{"formula": "Cs2NaRhF6", "sg": "Fm-3m", "case": "+4.5% biaxial strain in the (001) plane, other dimensions held", "xc": "r²SCAN50", "calculated VBM–CBM gap [eV]": 8.8}